Computed values

1. Pt3Fe2Ti in Pmmm, no. 47: DFT (r2SCAN) interband imaginary permittivity ε″ at 0.5 eV 48, interband imaginary permittivity ε″ at 0.75 eV 35, interband imaginary permittivity ε″ at 1 eV 24, interband imaginary permittivity ε″ at 1.25 eV 26, interband imaginary permittivity ε″ at 1.5 eV 29, interband imaginary permittivity ε″ at 2 eV 32
2. AgPt8Ca3 in R3m, no. 160: DFT (r2SCAN) interband imaginary permittivity ε″ at 0.5 eV 80, interband imaginary permittivity ε″ at 0.75 eV 52, interband imaginary permittivity ε″ at 1 eV 26, interband imaginary permittivity ε″ at 1.25 eV 37, interband imaginary permittivity ε″ at 1.5 eV 29, interband imaginary permittivity ε″ at 2 eV 17
3. AlGaZnHf in Pmmm, no. 47: DFT (r2SCAN) interband imaginary permittivity ε″ at 0.5 eV 7.3, interband imaginary permittivity ε″ at 0.75 eV 12, interband imaginary permittivity ε″ at 1 eV 13, interband imaginary permittivity ε″ at 1.25 eV 13, interband imaginary permittivity ε″ at 1.5 eV 13, interband imaginary permittivity ε″ at 2 eV 20
4. rock-salt ScAs in Fm-3m: DFT (r2SCAN) interband imaginary permittivity ε″ at 0.5 eV 3.4, interband imaginary permittivity ε″ at 0.75 eV 0.61, interband imaginary permittivity ε″ at 1 eV 3.6, interband imaginary permittivity ε″ at 1.25 eV 15, interband imaginary permittivity ε″ at 1.5 eV 16, interband imaginary permittivity ε″ at 2 eV 14
5. AuBi2Se in R-3m: r2SCAN+rVV10 interband imaginary permittivity ε″ at 0.5 eV 88, interband imaginary permittivity ε″ at 0.75 eV 62, interband imaginary permittivity ε″ at 1 eV 24, interband imaginary permittivity ε″ at 1.25 eV 13, interband imaginary permittivity ε″ at 1.5 eV 22, interband imaginary permittivity ε″ at 2 eV 30
6. Ru2TaLa in P4/mmm, no. 123: DFT (r2SCAN) interband imaginary permittivity ε″ at 0.5 eV 35, interband imaginary permittivity ε″ at 0.75 eV 39, interband imaginary permittivity ε″ at 1 eV 44, interband imaginary permittivity ε″ at 1.25 eV 36, interband imaginary permittivity ε″ at 1.5 eV 30, interband imaginary permittivity ε″ at 2 eV 24
7. GaZn2Mn in P4/mmm, no. 123: DFT (r2SCAN) interband imaginary permittivity ε″ at 3 eV 11, interband imaginary permittivity ε″ at 5 eV 11
8. GaHg2AgSe4 in I-42m, no. 121: r2SCAN+rVV10 interband imaginary permittivity ε″ at 0.5 eV 2.6, interband imaginary permittivity ε″ at 0.75 eV 2.6, interband imaginary permittivity ε″ at 1 eV 2.7, interband imaginary permittivity ε″ at 1.25 eV 2.7, interband imaginary permittivity ε″ at 1.5 eV 2.9, interband imaginary permittivity ε″ at 2 eV 4.8
9. Al7La2 in P-3m1, no. 164: DFT (r2SCAN) interband imaginary permittivity ε″ at 0.5 eV 81, interband imaginary permittivity ε″ at 0.75 eV 70, interband imaginary permittivity ε″ at 1 eV 42, interband imaginary permittivity ε″ at 1.25 eV 39, interband imaginary permittivity ε″ at 1.5 eV 36, interband imaginary permittivity ε″ at 2 eV 33
10. In2Rh3Hf2 in R-3m, no. 166: DFT (r2SCAN) interband imaginary permittivity ε″ at 3 eV 11, interband imaginary permittivity ε″ at 5 eV 15
11. Al3ZnSr3 in C2/m, no. 12: DFT (r2SCAN) interband imaginary permittivity ε″ at 3 eV 9.3, interband imaginary permittivity ε″ at 5 eV 4.1
12. IrNiFe6 in Cmmm, no. 65: DFT (r2SCAN) interband imaginary permittivity ε″ at 0.5 eV 80, interband imaginary permittivity ε″ at 0.75 eV 63, interband imaginary permittivity ε″ at 1 eV 37, interband imaginary permittivity ε″ at 1.25 eV 32, interband imaginary permittivity ε″ at 1.5 eV 24, interband imaginary permittivity ε″ at 2 eV 20
13. Al3Ba3Si2 in Cmcm, no. 63: DFT (r2SCAN) interband imaginary permittivity ε″ at 3 eV 14, interband imaginary permittivity ε″ at 5 eV 6.6
14. CdCu2 Laves phase in P6_3/mmc, no. 194: DFT (r2SCAN) interband imaginary permittivity ε″ at 0.5 eV 98, interband imaginary permittivity ε″ at 0.75 eV 46, interband imaginary permittivity ε″ at 1 eV 43, interband imaginary permittivity ε″ at 1.25 eV 31, interband imaginary permittivity ε″ at 1.5 eV 14, interband imaginary permittivity ε″ at 2 eV 8.1
15. niobium nitride in P-62m, no. 189: DFT (r2SCAN) interband imaginary permittivity ε″ at 0.5 eV 0.07, interband imaginary permittivity ε″ at 0.75 eV 4.8, interband imaginary permittivity ε″ at 1 eV 28, interband imaginary permittivity ε″ at 1.25 eV 25, interband imaginary permittivity ε″ at 1.5 eV 17, interband imaginary permittivity ε″ at 2 eV 14
16. Sm3Os in Pnma: DFT (r2SCAN) interband imaginary permittivity ε″ at 3 eV 16, interband imaginary permittivity ε″ at 5 eV 6.0